Calculated properties

G0W0@r²SCAN (with r²SCAN's spin-orbit coupling added) predicts that BaSe<sub>2</sub> in I4/mcm, no. 140 has a calculated minimum direct gap minus fundamental gap from G0W0 with spin-orbit coupling of 0.58 eV.
G0W0@r²SCAN (with r²SCAN's spin-orbit coupling added) gives fergusonite YNbO<sub>4</sub> in C2/c, no. 15 a calculated minimum direct gap minus fundamental gap from G0W0 with spin-orbit coupling of 0.16 eV.